{"formula": "Ca-doped monoclinic Hf0.5Zr0.5O2 (P21/c) with Ca on 3.12% of cation sites and charge-compensating vacancies on 1.56% of O sites", "case": "epitaxial constraint: polar phase (111), biaxial strain 0%, orientation of lowest energy for this phase, 1 SQS, Zr16Hf15CaO63", "xc": "r2SCAN+rVV10", "remark": "not checked against measurements; the monoclinic phase is strongly distorted", "mean static relative permittivity at constant strain": 28.9, "low-frequency clamped dielectric constant normal to the film, long axis at about 55° and twofold axis at about 55° to the normal, normal within its acute angle": 23.3, "ε_∞ (mean)": 4.67, "lowest principal static dielectric constant at constant strain": 16.6, "intermediate principal value of the clamped static dielectric tensor": 23.9, "maximum principal static dielectric constant, strain-clamped": 46.2}
{"formula": "polar orthorhombic (Pca21) ZrO2 with uncompensated vacancies on 1.56% of the O sites", "case": "stress-free, Zr32O63 cell", "xc": "DFT-LDA", "remark": "not checked against measurements", "mean static relative permittivity at constant strain": 24.5, "ε_∞ (mean)": 5.78, "static dielectric constant along the long a axis at fixed strain": 21.5, "static dielectric constant along b at fixed strain": 26.7, "clamped static relative permittivity along the polar axis c": 25.5}
{"formula": "rutile TiO2", "case": "(101) film strained 25% of the way to the lattice of RuO2, space group P21/c, the ideal rutile cell's axes, single domain at 0 K and fixed strain", "xc": "GGA-PBEsol", "remark": "the same calculation in r2SCAN+rVV10 missed its lab check; functionals disagree over twofold along one direction; its symmetry isn't settled; undoped rutile TiO2 comes out much too soft", "avg. static dielectric constant κ": 590, "through-thickness static relative permittivity": 940, "total (electronic + ionic) dielectric constant along a": 412, "ε_b(0)": 333, "static dielectric constant along c": 1030}
{"formula": "polar orthorhombic (Pca21) ZrO2 with Gd on 3.12% of the cation sites, Ga on 3.12% of the cation sites and compensating vacancies on 1.56% of the O sites", "case": "stress-free, one quasi-random Zr30GdGaO63 cell", "xc": "DFT-LDA", "mean static relative permittivity at constant strain": 26.9, "static dielectric constant along the long a axis at fixed strain": 21.8, "static dielectric constant along b at fixed strain": 27.3, "clamped static relative permittivity along the polar axis c": 31.6}
{"formula": "polar orthorhombic (Pca21) Hf0.5Zr0.5O2 with C on 6.25% of the cation sites", "case": "zero stress, one Hf15Zr15C2O64 special quasirandom structure (SQS)", "xc": "GGA-PBEsol", "mean static relative permittivity at constant strain": 22.7, "static dielectric constant along the long a axis at fixed strain": 20.5, "static dielectric constant along b at fixed strain": 23.4, "clamped static relative permittivity along the polar axis c": 24.2}
{"formula": "perovskite-type SrTiO3 co-doped on the Ti sublattice with 1 Sc and 1 Nb per 4 formula units", "case": "stress-free P1 cell, most stable ordering found, pseudocubic frame with a ≤ b ≤ c, single-domain state at 0 K, strain held fixed", "xc": "DFT-LDA", "remark": "the same calculation in r2SCAN+rVV10 missed its lab check; functionals disagree on how polar it is; the cell is polar, so this may be a frozen ferroelectric's response; omits the quantum motion that keeps real SrTiO3 non-polar", "avg. static dielectric constant κ": 295, "total (electronic + ionic) dielectric constant along a": 319, "ε_b(0)": 456, "static dielectric constant along c": 111}
{"formula": "monoclinic (P21/c) HfO2 with N on 3.12% of the anion sites and compensating vacancies on 1.56% of the O sites", "case": "clamped to the polar phase's (111) plane at 0% biaxial strain, in its own lowest orientation, Hf32O61N2 cell", "xc": "r2SCAN+rVV10", "remark": "not checked against measurements; the monoclinic phase is strongly distorted", "mean static relative permittivity at constant strain": 24.0, "low-frequency clamped dielectric constant normal to the film, long axis at about 55° and twofold axis at about 55° to the normal, normal within its acute angle": 21.5, "ε_∞ (mean)": 4.64, "lowest principal static dielectric constant at constant strain": 15.5, "intermediate principal value of the clamped static dielectric tensor": 23.0, "maximum principal static dielectric constant, strain-clamped": 33.5}
{"formula": "rock-salt MgO with 4 Be for Mg in 16 formula units", "case": "one quasi-random cell, (001) film clamped to the lattice of NbN, space group P1, pseudocubic axes a ≤ b, single domain at 0 K and fixed strain", "xc": "r2SCAN+rVV10 with PBEsol's Born charges and ε∞", "remark": "this method missed its lab check; the rock-salt cell is far from its ideal form; r2SCAN+rVV10 misses the rise in permittivity seen in real (Be,Mg)O films", "avg. static dielectric constant κ": 14.6, "through-thickness static relative permittivity": 9.50, "total (electronic + ionic) dielectric constant along a": 13.9, "ε_b(0)": 20.4, "static dielectric constant along c": 9.49}